When TaCa2ON2 (No. 164) is calculated with r2SCAN+rVV10, the magnetic moment is 0.00 μB/atom.
We ran r2SCAN+rVV10 on alpha-quartz GeO2 (P3121) and found that its density is 4.39 g/cm³, its energy above competing phases is 102 meV/atom and its cohesive energy is 5.05 eV/atom. In the lab, it shows a density of 4.228 g/cm³ (α-quartz type, 298 K) and a cohesive energy of 4.9094 eV per atom (hexagonal, 0 K).